{"compound": "Nb2N", "space_group": "R-3m", "method": "r²SCAN", "cell volume per atom [Å³ per atom]": 13.6}